PBEsol gives CaY<sub>2</sub>Au<sub>2</sub>CuIn<sub>3</sub> (space group Amm2) a formation energy of -0.68 eV atom⁻¹.

PBEsol gives intermetallic LaScPd<sub>2</sub> (space group P4/mmm) a formation energy of -0.78 eV atom⁻¹.